Computed values

[vdW-DF-cx] TiMoTe4 (space group Pmn21), sheet, 1 layer (remark: doubtful): work function = 4.99 eV